Calculated properties

Calculations on LaCrCl3F3 (Fmm2) with DFT-PBEsol (remark: doubtful: the cell and its end members may not have kept one structure) yield an enthalpy of mixing ΔH$_{mix}$ from the Fm$\bar{3}$m end members LaCrF$_6$ and LaCrCl$_6$ of 5.908 meV per atom.
Calculations on LaCrCl$_2$F$_4$ (I4/mmm) with DFT-HSE06 (remark: doubtful: the cell and its end members may not have kept one structure) yield an enthalpy of mixing ΔH$_{mix}$ from the Fm$\bar{3}$m end members LaCrF$_6$ and LaCrCl$_6$ of -8.646 meV per atom.